formula; space group; theory; remark; formation energy [eV/atom]
In₅P₂AsSb₂; I4̄m2, #119; DFT-LDA; -; -0.1
Zr₂PdAl₃; R3̄m, #166; r²SCAN+D3(BJ)-ATM; -; -0.8
KAgGa2S4; I-42m; LAK; doubtful: it includes the strain energy of another functional's geometry; -0.9
SrAu₄Ag; F4̄3m, #216; revTPSS; -; -0.3
Cs₂PdTe₂; Immm, #71; mBEEF; -; -1.0
MgAu2Sn; Pm; DFT (PBEsol); -; -0.4
Ca2Pd3Ga; R-3m; r2SCAN meta-GGA; -; -0.8
CaMgW₂O₈; I4̄, #82; DFT-LDA; -; -2.8
Ba₂As₂O₇; Imma, #74; r2SCAN meta-GGA; -; -1.9
SnGe; C2/m, #12; optB86b-vdW; doubtful: it includes the strain energy of another functional's geometry; 0.1
Na2TlSbSe4; I-42m; r2SCAN meta-GGA; -; -0.7
Sc₂IrPd; P4/mmm, #123; RPA@PBEsol; doubtful: it includes the strain energy of another functional's geometry; -1.0